GeNH₆F (R3m, No. 160) by PBEsol+D3 (remark: doubtful) => hole conductivity effective mass (directional harmonic mean) 6.125 m_0
PbLa₂I₂ (R3̄m, No. 166), +0.5% biaxial strain in the (001) plane by PBEsol+D3(BJ) (remark: doubtful: the gap is so narrow that the bands may be inverted) => hole conductivity effective mass (directional harmonic mean) 0.567 m_0
Zr₂S₂SeTe (Pm, No. 6) by r2SCAN+rVV10 (remark: doubtful) => hole conductivity effective mass (directional harmonic mean) 0.418 m_0
beta-Li₃N, +4.5% shear strain between [11-20] and [1-100] by BLYP => hole conductivity effective mass (directional harmonic mean) 0.991 m_0, energy relative to the unstrained structure 1.807 meV/atom, shear stress 1.352 GPa
Na₂CsPO₄ (I4̄2m, No. 121), on the lattice of CsNa2VO4 by DFT-PBEsol (remark: doubtful) => hole conductivity effective mass (directional harmonic mean) 2.401 m_0
ZnBH₅ (C2/c, No. 15) by DFT-PBEsol (remark: doubtful) => hole conductivity effective mass (directional harmonic mean) 0.969 m_0
Li2Ba7Sn2P12O40 (P-1) by DFT-PBEsol (remark: doubtful) => hole conductivity effective mass (directional harmonic mean) 5.067 m_0
Zn₂RbI₅ (C2, No. 5) by DFT (r2SCAN) => hole conductivity effective mass (directional harmonic mean) 1.064 m_0
CO₂ (P4₂/mnm, No. 136), at 4 GPa by rev-vdW-DF2 (remark: doubtful) => hole conductivity effective mass (directional harmonic mean) 2.140 m_0
Al6N5As (R3) by AM05 => hole conductivity effective mass (directional harmonic mean) 0.783 m_0
CS₂ (P4₂/mnm, No. 136) by v2-sregTM (remark: doubtful) => hole conductivity effective mass (directional harmonic mean) 1.210 m_0
NaZrPO5 (C2/c) by DFT (LDA) (remark: doubtful) => hole conductivity effective mass (directional harmonic mean) 0.861 m_0
AlB4N5 (I-4), +1.5% uniaxial strain along [001] by DFT (r2SCAN) => hole conductivity effective mass (directional harmonic mean) 0.594 m_0, energy relative to the unstrained structure 2.455 meV/atom, σ (uniaxial, tension positive) 8.235 GPa
Al₄InPAs₄ (R3m, No. 160) by DFT (r2SCAN) => hole conductivity effective mass (directional harmonic mean) 0.292 m_0
Hf₂GeSiO₈ (I4̄, No. 82) by SCAN (remark: doubtful) => hole conductivity effective mass (directional harmonic mean) 1.481 m_0
rock-salt NaF (Fm-3m), +1.6% biaxial strain in the (001) plane, other dimensions held by DFT-PBEsol => hole conductivity effective mass (directional harmonic mean) 2.393 m_0, energy relative to the unstrained structure 1.648 meV/atom, mean in-plane stress σ∥ (positive = tensile) 1.815 GPa
C₆H₁₀Cl₄N₄Pt (P1̄, No. 2), at 0.5 GPa by rVV10 (remark: doubtful) => hole conductivity effective mass (directional harmonic mean) 4.444 m_0
Zn₂Cd₂S₃Se (P3m1, No. 156) by DFT-PBEsol => hole conductivity effective mass (directional harmonic mean) 0.307 m_0, polycrystalline shear modulus in the Voigt-Reuss-Hill approximation 22.33 GPa, Hill Young's modulus EH 60.12 GPa, elastic stiffness coefficient c11 93.60 GPa, elastic stiffness coefficient c12 50.84 GPa
Pt₂InYO₇ (Imma, No. 74) by DFT-PBEsol => hole conductivity effective mass (directional harmonic mean) 1.451 m_0, polycrystalline shear modulus in the Voigt-Reuss-Hill approximation 98.20 GPa, Hill Young's modulus EH 255.1 GPa, Poisson's ratio (Voigt–Reuss–Hill average) 0.299, vL (polycrystal) 6.101 km s⁻¹
W2Mo2SSe7 (P3m1) by GFN1-xTB (tight binding) (remark: doubtful: it relaxed to a cell whose proportions differ from the given one's by over 8%) => hole conductivity effective mass (directional harmonic mean) 0.899 m_0
Al2Ga2Sb3As (P3m1) by DFT (r2SCAN) => hole conductivity effective mass (directional harmonic mean) 0.153 m_0, median optical transition energy 3.799 eV
CsGeSbI₆ (P3̄1m, No. 162) by DFT (r2SCAN) => hole conductivity effective mass (directional harmonic mean) 1.311 m_0, total energy with respect to the P312-ordered phase 57.39 meV/atom
C₈H₆I₄ (P1̄, No. 2) by DFT (LDA) => hole conductivity effective mass (directional harmonic mean) 1.194 m_0
ZrPbO₃ (Amm2, No. 38), -0.75% uniaxial strain along [001] by r2SCAN+SOC => hole conductivity effective mass (directional harmonic mean) 0.609 m_0, energy relative to the unstrained structure 0.365 meV/atom, σ (uniaxial, tension positive) -1.062 GPa
LiSbO₃ (R3̄c, No. 167) by r2SCAN+SOC => hole conductivity effective mass (directional harmonic mean) 2.318 m_0
S (C2/c, No. 15), +3% shear strain between [010] and [001] by TM => hole conductivity effective mass (directional harmonic mean) 0.621 m_0
CIAs (Pmmn, No. 59) by HSE06+D3 (remark: doubtful) => hole conductivity effective mass (directional harmonic mean) 1.657 m_0
Be₃MgGe₄P₈ (C2, No. 5) by DFT (r2SCAN) => hole conductivity effective mass (directional harmonic mean) 0.312 m_0
Sr₂Ca₂AsBiO (I4mm, No. 107) by DFT-PBEsol (remark: doubtful) => hole conductivity effective mass (directional harmonic mean) 0.257 m_0
BaSbAsO₆ (P312, No. 149) by DFT (r2SCAN) (remark: doubtful) => hole conductivity effective mass (directional harmonic mean) 3.098 m_0
C6H6Br2N2O (P-1) by r2SCAN+D3(BJ)-ATM (remark: doubtful) => hole conductivity effective mass (directional harmonic mean) 3.862 m_0
W₄S₇Te (P3m1, No. 156) by DFT (LDA) (remark: doubtful: the gap is so narrow that the bands may be inverted) => hole conductivity effective mass (directional harmonic mean) 1.039 m_0